First-principles data

Task: estimate the r²SCAN result for Cu3Ca (R-3m, #166).
Answer: net magnetic moment 0.00 μB per atom

Q: What does r²SCAN give for CsLaAu2As2 (P63/mmc)?
A: The shear modulus is 27 GPa and the Young's modulus is 68 GPa.